DFT results

At the HSE06 hybrid DFT level, C interstitial near the interface of SiO2 on the (0001) and (000-1) faces of 4H-SiC, model 3 (C-face (000-1) 4H-SiC/a-SiO2, 0.6 Å into the SiO2 from interface 2, nearest neighbours 1 C + 1 O at charge +2, 1 C + 1 H + 1 O + 1 Si at charge -2) (remark: one site in one model; a metastable level; includes a wider rearrangement of the stack; this method missed its lab check) shows a fixed-geometry +1 → 0 level above the valence-band edge of 4H-SiC of 1.37 eV, a relaxation energy after the vertical transition from charge +1 to 0 of 1.05 eV, a fixed-geometry 0 → +1 level above the valence-band edge of 4H-SiC of -0.03 eV, a relaxation energy after the vertical transition from charge 0 to +1 of 0.35 eV and a 1D configuration coordinate offset ΔQ, charge states +1/0 of 1.9 amu^½ Å.